Simulation summary

r²SCAN+U predicts that Co(BF4)F3 (Cmm2, no. 35) has a V/N of 14.5 Å3/atom.
r2SCAN meta-GGA predicts that Na3VO4·3H2O (R3, no. 146) has a V/N of 9.3 Å3/atom.
r2SCAN meta-GGA gives MgCrB4 (magnesium chromium boride) (P6/mmm, no. 191) a V/N of 8.7 Å3/atom.
r²SCANh gives CuBe3S4 (copper beryllium sulfide) (P-4m2, no. 115) a V/N of 15.1 Å3/atom.